DFT results

Formula & Space group & System & Method & Result \\
\hline
La2PtCu & Amm2 & -1.2% biaxial strain parallel to (100) & mBEEF & DOS within ~0.2 eV of E_F 0.861 states/eV per atom; average Fermi velocity 3.910 10⁵ m/s \\
Ti2Ge & I4/mmm & - & rVV10 & DOS within ~0.2 eV of E_F 0.978 states/eV per atom \\